Computed values

[r2SCAN] O3 Te1 in P6322, #182, calculated at 300 K: lattice thermal conductivity along the a axis within a single 100 nm grain = 13 W/m-K, phonon thermal conductivity in the b direction inside one 100 nm grain = 13 W/m-K, phonon thermal conductivity in the c direction inside one 100 nm grain = 37 W/m-K
[r2SCAN] γ-ZrH in P42/mmc, #131: mean on-site interatomic force constant (IFC) for Zr = 159 N/m, mean on-site interatomic force constant (IFC) for H = 90 N/m